First-principles data

| crystal | functional | result |
|---|---|---|
| Fm-3m RbCl(110) on P63/mmc MoTe2(0001), fit 2 | r²SCAN+rVV10 | W_sep 0.209 J/m^2; shortest nearest-neighbour distance across the interface 3.63 Å; interface dipole -0.280 eV |
| Im-3m V(100) on Fm-3m TiC(100) | r²SCAN+rVV10 | W_sep 4.90 J/m^2; shortest nearest-neighbour distance across the interface 1.98 Å; contact potential difference Φ(V) − Φ(TiC) -0.748 eV |